Computed values

Calculations on Ni2GeSi (Pmm2) with RPBE yield a density of states within about 0.2 eV of the Fermi energy of 0.324 states/eV per atom and an average Fermi velocity of 5.663 10⁵ m/s.
Calculations on tetragonal NiCdSb₃ (I4mm) (fixed PtCdSb₃ cell) with DFT (PBEsol) (remark: doubtful) yield a density of states within about 0.2 eV of the Fermi energy of 0.591 states/eV per atom.
When unstrained CoFe (ordered CsCl type, Pm-3m) is measured, the ordered moment is 3.05 μB (for Fe, approximate). With DFT (PBEsol), we obtain for orthorhombic CoFe (Amm2) (ε_biax = +1.2% in the (100) plane) a density of states within about 0.2 eV of the Fermi energy of 0.937 states/eV per atom, a spin polarization around the Fermi energy of -61.98 %, a maximum site-projected spin moment of 2.630 μ_B and a mean in-plane normal stress in the tension-positive convention of 4.746 GPa.
In experiments on Pt (Fm-3m), the shear modulus is 61 GPa (fcc), the Young's modulus is 166 GPa (fcc), the C11 is 347 GPa (fcc) and the C12 is 250.7 GPa (single crystal, 300 K). With r2SCAN meta-GGA, we obtain for Pt (Fm-3m) a density of states within about 0.2 eV of the Fermi energy of 1.753 states/eV per atom, an average Fermi velocity of 4.271 10⁵ m/s, a GH of 53.36 GPa, a modulus of elasticity (Hill average) of 150.3 GPa, an elastic stiffness coefficient c11 of 332.9 GPa and an elastic stiffness coefficient c12 of 244.7 GPa.
With r2SCAN meta-GGA, we obtain for TiWVC2 (R3m) (+2.4% biaxial strain in the (0001) plane) a density of states within about 0.2 eV of the Fermi energy of 0.388 states/eV per atom, an E_strained − E_unstrained of 18.76 meV atom⁻¹ and a mean in-plane normal stress in the tension-positive convention of 10.95 GPa.
With DFT (PBE), we obtain for orthorhombic AlCu (Cmmm) a density of states within about 0.2 eV of the Fermi energy of 0.259 states/eV per atom and an average Fermi velocity of 8.625 10⁵ m/s.
Calculations on tetragonal Zn₃Bi (I4/mmm) with AM05 yield a density of states within about 0.2 eV of the Fermi energy of 0.288 states/eV per atom and an average Fermi velocity of 13.81 10⁵ m/s.
With DFT (PBEsol), we obtain for tetragonal ordered Sr₀.₅Ca₀.₅TaO₃ (I4̄2m) (+3% biaxial strain parallel to (110), zero out-of-plane strain) a density of states within about 0.2 eV of the Fermi energy of 0.268 states/eV per atom and a mean in-plane normal stress in the tension-positive convention of 12.38 GPa.
With DFT-LDA, we obtain for trigonal NbWS₂Se₂ (P3m1) (ε_biax = -2.4% in the (0001) plane) a density of states within about 0.2 eV of the Fermi energy of 0.466 states/eV per atom, an E_strained − E_unstrained of 18.46 meV atom⁻¹ and a mean in-plane normal stress in the tension-positive convention of -6.464 GPa.
With DFT-LDA, we obtain for tetragonal IrCoNiSi₆ (I4mm) a density of states within about 0.2 eV of the Fermi energy of 0.278 states/eV per atom.
Calculations on trigonal NiCo₂Si₂ (P3m1) with DFT (PBE) yield a density of states within about 0.2 eV of the Fermi energy of 0.824 states/eV per atom.
With r2SCAN+D3(BJ)+SOC, we obtain for tetragonal ZrW₂N₃ (I4/mmm) (fixed ZrV₂N₃ cell) a density of states within about 0.2 eV of the Fermi energy of 0.447 states/eV per atom.
With LAK, we obtain for TiCo (P-6m2) a density of states within about 0.2 eV of the Fermi energy of 1.326 states/eV per atom and an average Fermi velocity of 2.267 10⁵ m/s.
Calculations on B2 rhodium aluminide (Pm3̄m) with DFT (PBE) yield a density of states within about 0.2 eV of the Fermi energy of 0.287 states/eV per atom, an average Fermi velocity of 5.495 10⁵ m/s, a directionally averaged bare plasma frequency of 4.855 eV and a bulk resistivity × MFP, directional mean of 17.07 10⁻¹⁶ Ω m².
Calculations on L12 TaCo3 (Pm-3m) (-0.75% biaxial strain in the (110) plane) with r2SCAN+rVV10 yield a density of states within about 0.2 eV of the Fermi energy of 0.690 states/eV per atom and an average Fermi velocity of 3.089 10⁵ m/s.
With DFT (PBEsol), we obtain for rock-salt HfC (Fm-3m) (+2% uniaxial strain along [001], other dimensions held) a density of states within about 0.2 eV of the Fermi energy of 0.145 states/eV per atom, an E_strained − E_unstrained of 7.851 meV atom⁻¹ and a uniaxial stress (+ tensile, − compressive) of 9.861 GPa.
Calculations on trigonal TiWCN (P3m1) (uniaxial strain ∥ [0001]: -2%) with DFT-LDA yield a density of states within about 0.2 eV of the Fermi energy of 0.519 states/eV per atom, an average Fermi velocity of 2.456 10⁵ m/s, a maximum site-projected spin moment of 0.000 μ_B, an E_strained − E_unstrained of 10.36 meV atom⁻¹ and a uniaxial stress (+ tensile, − compressive) of -17.51 GPa.
With r2SCAN meta-GGA, we obtain for rhombohedral PdGeO₂ (R3̄m) (ε_biax = +1.2% in the (0001) plane) a density of states within about 0.2 eV of the Fermi energy of 0.574 states/eV per atom and an average Fermi velocity of 2.671 10⁵ m/s.
Calculations on Pb5C3Ge2 (P3m1) with DFT (PBEsol) yield a density of states within about 0.2 eV of the Fermi energy of 0.265 states/eV per atom.
Calculations on a free-standing 2D crystal of FeTaSe₄ with DFT (PBE) yield a density of states within about 0.2 eV of the Fermi energy of 0.287 states/eV per atom.
Calculations on hexagonal ScGa₃C₃ (P6̄m2) with DFT (PBEsol) yield a density of states within about 0.2 eV of the Fermi energy of 0.565 states/eV per atom.
With PW91, we obtain for tetragonal RbScCuN₂ (P4̄m2) a density of states within about 0.2 eV of the Fermi energy of 0.699 states/eV per atom and a maximum site-projected spin moment of 0.000 μ_B.
With DFT (PBE), we obtain for cubic MoRuSi (F4̄3m) (remark: doubtful) a density of states within about 0.2 eV of the Fermi energy of 0.129 states/eV per atom.
With DFT (PBEsol), we obtain for a free-standing 2D crystal of CoFePBr (fixed MnFePBr cell) a density of states within about 0.2 eV of the Fermi energy of 0.941 states/eV per atom, a spin polarization around the Fermi energy of -22.24 % and a maximum site-projected spin moment of 1.809 μ_B.
Calculations on hexagonal La₂AlAs₃ (P6̄m2) (under 2 GPa pressure) with PBE+D3(BJ) yield a density of states within about 0.2 eV of the Fermi energy of 0.512 states/eV per atom.
With LAK, we obtain for Ru2CTe (Pmn21) a density of states within about 0.2 eV of the Fermi energy of 0.471 states/eV per atom.
With r2SCAN meta-GGA, we obtain for rhombohedral PbHgSe₂ (R3̄m) (remark: doubtful) a density of states within about 0.2 eV of the Fermi energy of 0.100 states/eV per atom.
With DFT-LDA, we obtain for rhombohedral CaSnNP (R3m) a density of states within about 0.2 eV of the Fermi energy of 0.122 states/eV per atom.
With DFT-LDA, we obtain for rhombohedral HfTa₂NbC₄ (R3m) (fixed HfTa₂VC₄ cell) a density of states within about 0.2 eV of the Fermi energy of 0.276 states/eV per atom.
Calculations on rhombohedral RuNi (R3̄m) with r2SCAN meta-GGA yield a density of states within about 0.2 eV of the Fermi energy of 1.177 states/eV per atom and an average Fermi velocity of 4.081 10⁵ m/s.
Calculations on Cr6RuIrN2 (P4/mmm) (+3% biaxial strain in the (001) plane) with DFT (PBE) yield a density of states within about 0.2 eV of the Fermi energy of 1.356 states/eV per atom, an E_strained − E_unstrained of 34.04 meV atom⁻¹ and a mean in-plane normal stress in the tension-positive convention of 15.78 GPa.
With DFT (PBEsol), we obtain for orthorhombic VPF (Cmmm) (remark: not the ground state) a density of states within about 0.2 eV of the Fermi energy of 0.543 states/eV per atom, a spin polarization around the Fermi energy of 60.06 % and a maximum site-projected spin moment of 1.592 μ_B.